{"formula": "Bi4SiS4", "sg": "Cc, no. 9", "xc": "PBEsol", "V/N [A^3/atom]": 26.7}
{"formula": "Nb4TiC4", "sg": "I4/m, no. 87", "case": "-1% uniaxial strain along [110]", "xc": "vdW-DF-C09", "DOS near E_F (about ±0.2 eV) [states/eV per atom]": 0.474}